compound & symmetry & case & theory & remark & result \\
\hline
ordered GeSe$_{0.75}$S$_{0.25}$ & P$\bar{1}$, no. 2 & Au$_{Ge}$ defect, ordered alloy, Wyckoff position 2i with 1 S and 2 Se neighbors at an average distance of 2.53 Å & r²SCAN+rVV10 with HSE06 band edges & such peaks were too low in GaN; this method missed its lab check on levels & emission peak if radiative (hole capture at charge -3) 0.73 eV \\
ordered Ga$_{0.875}$Al$_{0.125}$As & F$\bar{4}$3m, no. 216 & W$_{Al}$ defect, chemically ordered alloy & r²SCAN with HSE06 band edges & such peaks were too low in GaN & emission peak if radiative (hole capture at charge 0) 0.89 eV \\
ordered Ga$_{0.25}$Al$_{0.75}$P & P$\bar{4}$3m, no. 215 & Mg$_{i}$ defect, chemically ordered alloy & r²SCAN with HSE06 band edges & a lower state may be missing; such peaks were too low in GaN & emission peak if radiative (hole capture at charge 0) 0.86 eV \\
ordered In$_{0.5}$Al$_{0.5}$P & P$\bar{4}$m2, no. 115 & As$_{Al}$ defect & r²SCAN with HSE06 band edges & such peaks were too low in GaN & emission peak if radiative (electron capture at charge +1) 0.99 eV \\
Zn4SeS3 & P-43m & interstitial W, an ordered alloy & r²SCAN with HSE06 band edges & a lower state may be missing; such peaks were too low in GaN & emission peak if radiative (hole capture at charge +1) 1.39 eV \\
Al8SbAs7 & F-43m & Ta on Al's site, an ordered alloy, on the 16e site with 4 As neighbours at a mean 2.48 Å & r²SCAN with HSE06 band edges & such peaks were too low in GaN & emission peak if radiative (electron capture at charge +1) 0.77 eV \\
ordered In$_{0.125}$Al$_{0.875}$N & Cm, no. 8 & Si$_{i}$ defect, chemically ordered alloy & r²SCAN with HSE06 band edges & a lower state may be missing; such peaks were too low in GaN & emission peak if radiative (hole capture at charge 0) 2.42 eV \\
Aurivillius-phase SrBi$_2$Ta$_2$O$_9$ & Cmc2$_1$, no. 36 & Cr$_{i}$ defect & r²SCAN with HSE06 band edges & a lower state may be missing; such peaks were too low in GaN & emission peak if radiative (electron capture at charge +5) 0.88 eV \\